First-principles data

compound & space group & case & functional & remark & isotropic hyperfine coupling constant a$_{iso}$ for ¹¹⁵In [MHz] & axial hyperfine parameter b for indium-115 (with A∥ = a + 2b) [MHz] \\
\hline
bixbyite In$_2$O$_3$ & - & Y$_\text{In}$ defect, charge +1, spin 1/2, on the In site with 6 O at a mean 2.19 Å, about C2 symmetry, nucleus: In with 6 O at 2.16 to 2.24 Å, 2.24 Å from the atom with the most spin, mean of 2 alike & PBEsol on HSE06 geometries & the isotropic part lacks core polarization & -48.0 & -0.91 \\
InGaZnO$_4$ & P2/m & O$_\text{i}$-Hf$_\text{In}$ associate, Ga and Zn ordered in rows, charge 0, spin 1/2, on the In site with 6 O at a mean 2.19 Å, about Cs symmetry, nucleus: In with 6 O at 2.08 to 2.31 Å, 2.08 Å from the atom with the most spin, mean of 2 alike & r²SCAN on HSE06 geometries & this charge is never the stable one; the isotropic part lacks core polarization & -98.6 & -1.35 \\